Computed values

Calculations on Ta2Ni7(010) in C2/m, no. 12 (ISPIN = 1) with DFT (r2SCAN) yield a surface energy per unit area of 2.6 J m-2.